intermediate in the aqueous oxidation of the Si-Si bond of SiH2(OH)-Si(SiH3)2GeH3 (a cluster model of SiGe) by peracetic acid, 3 further explicit waters, etchant at 1 mol/L, multistep oxidation; at this point: adduct / B3LYP-D4/C-PCM / Si–Si distance to the leaving group: 2.384 Å
third transition state in the aqueous cleavage of the Si-Si bond of Si(SiH3)(OH)2-SiH3 (a cluster model of silicon) by F⁻, 3 further explicit waters, etchant at 1 mol/L, associative path; at this point: H transfer / B3LYP-D4/C-PCM / Si–Si distance to the leaving group: 4.090 Å / imaginary frequency magnitude: 880 cm^-1
second transition state in the aqueous cleavage of the Si-Si bond of SiHF2-SiH3 (a cluster model of silicon) by water, 3 further explicit waters, in pure water, associative path; at this point: Si-Si breaks and 3 H transfers / B3LYP-D4/C-PCM / Si–Si distance to the leaving group: 3.105 Å / imaginary frequency magnitude: 100 cm^-1
first transition state in the aqueous cleavage of the Si-Si bond of SiH(OH)-SiH2 in the ring SiH(OH)(SiH2)4 (a cluster model of amorphous silicon) by HF2⁻, 3 further explicit waters, etchant at 1 mol/L, associative path; at this point: Si-F forms / B3LYP-D4/C-PCM / Si–Si distance to the leaving group: 2.355 Å / imaginary frequency magnitude: 114 cm^-1 / silicon–fluorine separation along the forming bond: 2.133 Å / entering group–reaction centre–leaving group angle: 88 °
gaseous Si(SiH3)Cl⁺, doublet, cation of: chloro(silyl)silicon / ωB97X-D3(BJ) / separation between the silicon atoms: 2.445 Å / distance from central Si to ligand Cl: 1.975 Å / Cl-Si-Si angle (at the central atom): 111 degrees
second intermediate in the aqueous cleavage of the Si-Si bond of SiF-Si across the dimer of a nine-atom cage cut from Si(100) and capped with H (a cluster model of silicon) by HF2⁻, 3 further explicit waters, etchant at 1 mol/L, associative path; at this point: with the bond broken and a new group on the center / B3LYP-D4/C-PCM / Si–Si distance to the leaving group: 4.745 Å
first transition state in the aqueous cleavage of the Si-Si bond of Si(OSiH3)3-SiH3 (a cluster model of silicon under its native oxide) by water, 3 further explicit waters, in pure water, associative path; at this point: Si-O forms and 2 H transfers / B3LYP-D4/C-PCM / Si–Si distance to the leaving group: 2.350 Å / imaginary frequency magnitude: 617 cm^-1 / silicon–oxygen separation along the forming bond: 1.815 Å / entering group–reaction centre–leaving group angle: 91 °
the second transition state in the aqueous cleavage of the Si-Si bond of Si(SiH3)(OH)2-SiH3 (a cluster model of silicon) by water, 3 further explicit waters, in pure water, direct path with no adduct; at this point: H transfer / B3LYP-D4/C-PCM / Si–Si distance to the leaving group: 4.047 Å / imaginary frequency magnitude: 854 cm^-1
second transition state in the aqueous cleavage of the Si-Si bond of Si(SiH3)(OH)2-SiH3 (a cluster model of silicon) by HF, 3 further explicit waters, etchant at 1 mol/L, associative path; at this point: Si-Si breaks and 2 H transfers / B3LYP-D4/C-PCM / Si–Si distance to the leaving group: 3.378 Å / imaginary frequency magnitude: 51 cm^-1
intermediate in the aqueous oxidation of the Si-Si bond of SiH2(OH)-SiH3 (a cluster model of silicon) by HO2⁻, 3 further explicit waters, etchant at 1 mol/L, multistep oxidation; at this point: adduct / B3LYP-D4/C-PCM / Si–Si distance to the leaving group: 2.358 Å
third transition state in the aqueous cleavage of the Si-Si bond of SiHF-Si on an edge of a ten-atom cage cut from silicon and capped with H, as on a (100) face (a cluster model of silicon) by OH⁻, 3 further explicit waters, etchant at 1 mol/L, associative path; at this point: H transfer / B3LYP-D4/C-PCM / Si–Si distance to the leaving group: 4.171 Å / imaginary frequency magnitude: 971 cm^-1
aqueous SiH-Si across the dimer of a nine-atom cage cut from Si(100) and capped with H, starting structure, before any attack on the bond at the dash / B3LYP-D4/C-PCM / Si–Si distance to the leaving group: 2.376 Å
second transition state in the aqueous cleavage of the Si-Si bond of SiH2(OH)-SiF3 (a cluster model of silicon) by F⁻, 3 further explicit waters, etchant at 1 mol/L, associative path; at this point: Si-Si breaks / B3LYP-D4/C-PCM / Si–Si distance to the leaving group: 3.044 Å / imaginary frequency magnitude: 41 cm^-1
second intermediate in the aqueous cleavage of the Si-Si bond of Si(OH)3-SiH3 (a cluster model of silicon) by water, 1 further explicit water, in pure water, associative path; at this point: with the bond broken and a new group on the center / B3LYP-D4/C-PCM / Si–Si distance to the leaving group: 4.228 Å
the first transition state in the aqueous cleavage of the Si-Si bond of SiH2(OH)-Si(SiH3)2GeH3 (a cluster model of SiGe) by water, 3 further explicit waters, in pure water, direct path with no adduct; at this point: Si-O forms, Si-Si breaks and H transfer / B3LYP-D4/C-PCM / Si–Si distance to the leaving group: 2.719 Å / imaginary frequency magnitude: 110 cm^-1 / silicon–oxygen separation along the forming bond: 1.770 Å / entering group–reaction centre–leaving group angle: 170 °
second intermediate in the aqueous cleavage of the Si-Si bond of Si(SiH3)(OH)2-SiH3 (a cluster model of silicon) by OH⁻ with N(CH3)4⁺, 3 further explicit waters, etchant at 1 mol/L, its parts already together, associative path; at this point: with the bond broken and a new group on the center / B3LYP-D4/C-PCM / Si–Si distance to the leaving group: 4.155 Å